First-principles data

With DFT-r2SCAN, we obtain for PdPtNi2 (P4/mmm) a V/N of 13 Å³/atom.
With DFT-PBEsol, we obtain for the lutetium niobium germanide LuNbGe4 (Amm2) (remark: doubtful: it relaxed to a cell whose proportions differ from the given one's by over 8%; without LO-TO splitting) a maximum zone-center phonon frequency (no LO-TO splitting) of 242 1/cm.
Calculations on Ba4B2O6BrCl (P3m1) with HLE16 yield an orientationally averaged electronic relative permittivity εr,∞ of 2.684, a mean long-wavelength refractive index of 1.638 and a linear birefringence (e-ray index minus o-ray index) of -0.061.
Calculations on the Zr-Zn-Al compound Zr2ZnAl3 (P63/mmc) with DFT-HSE06 yield a mean density of states in a window of roughly ±0.4 eV centred on EF of 0.402 states/eV per atom.
Calculations on BaAu2SiTe3Se (P1) (-1.6% uniaxial strain along [100]) with GW (G0W0@HSE06) yield a computed direct band gap of 1.571 eV.
Calculations on the Mo-Sn-Pt compound Mo6SnPt (Pm-3) with DFT-PBEsol yield a G_Hill of 111.5 GPa, a Young's modulus (Voigt–Reuss–Hill average) of 293.0 GPa, a maximum zone-centre phonon frequency ω_max of the modelled cell of 255.7 1/cm, an excess enthalpy over a mechanical mixture of Pm-3n Mo3Sn and Pm-3n Mo3Pt of -7.049 meV atom⁻¹, a νH of 0.314 and a longitudinal acoustic velocity (polycrystalline average) of 5.918 km s⁻¹.
With DFT-PBEsol, we obtain for the barium strontium arsenide BaSrAs2 (P-6m2) a C44 of 25.12 GPa, a νH of 0.266, a longitudinal acoustic velocity (polycrystalline average) of 3.783 km s⁻¹, a S-wave velocity of the polycrystalline material of 2.135 km s⁻¹ and a Debye temperature from elastic constants of 221.3 K.
With PET-MAD-S 1.6 (machine-learned potential), we obtain for BeTe (F-43m) a V/N of 23 Å³/atom.
With AM05, we obtain for SrAg2SiSSe3 (P1) a reciprocal of the direction-averaged inverse hole effective mass of 0.338 m_0.
Calculations on Hg2Mg3S3Te2 (R3m) with DFT-r2SCAN yield a lowest ω_opt(Γ) (< 0 if imaginary) of 18.74 1/cm.
With DFT-r2SCAN, we obtain for ZrMo2SiC4 (P3m1) a mean density of states in a window of roughly ±0.2 eV centred on EF of 0.321 states/eV per atom.
With DFT-PBEsol, we obtain for C15 TaV2 (Fd-3m) a mean density of states in a window of roughly ±0.2 eV centred on EF of 1.514 states/eV per atom, a direction-averaged ωp of 3.447 eV and an orientation-averaged ρλ product of 8.768 10⁻¹⁶ Ω m².
Calculations on the Ti-Rh-Al compound TiRh2Al3 (Pm) with PET-MAD-S 1.6 (machine-learned potential) yield a lowest ω_opt(Γ) (< 0 if imaginary) of 87.59 1/cm.
With optB88-vdW, we obtain for LiCdPTe4 (I-4) (-2.4% [110] uniaxial strain) a lowest ω_opt(Γ) (< 0 if imaginary) of 25.26 1/cm.
With PET-OMat-S (machine-learned potential), we obtain for the beryllium zinc sulfide BeZn3S4 (R3m) (+2.4% [1-100] uniaxial strain) a V/N of 19 Å³/atom.
With DFT-HSE06, we obtain for the La-Rh compound La2Rh (R-3m) a C13 of 19.80 GPa, a C33 of 25.58 GPa, a C44 of 13.55 GPa, a νH of 0.289, a longitudinal acoustic velocity (polycrystalline average) of 2.702 km s⁻¹ and a S-wave velocity of the polycrystalline material of 1.471 km s⁻¹.